First-principles data

PBEsol on HSE06 geometries predicts that a substitutional Zr impurity at the Al site (ZrAl) in wurtzite AlN (charge 0, spin 1/2, about Cs symmetry, nucleus: Al with 4 N at 1.87 to 1.92 Å, 2.95 Å from the atom with the most spin, mean of 2 alike) (remark: the isotropic part lacks core polarization) has an a_iso(²⁷Al) of 7.29 MHz and a ²⁷Al anisotropic hyperfine constant b (A∥ = a + 2b) of -0.69 MHz.
r2SCAN on HSE06 geometries predicts that a defect pair of a substitutional Ga impurity at the Al site and an O interstitial (Ga_Al–O_i) in alpha-Al2O3 (charge -1, spin 1/2, about C1 symmetry, nucleus: Al with 6 O at 1.84 to 2.04 Å, 2.73 Å from the atom with the most spin) (remark: this charge is never the stable one; the isotropic part lacks core polarization) has an a_iso(²⁷Al) of -11.9 MHz and a ²⁷Al anisotropic hyperfine constant b (A∥ = a + 2b) of 0.65 MHz.